Calculated properties

Formula & Space group & Method & Cell volume per atom [Å3/atom] \\
\hline
RbKBi2O4 & C2 & PBE+D4 & 20.6 \\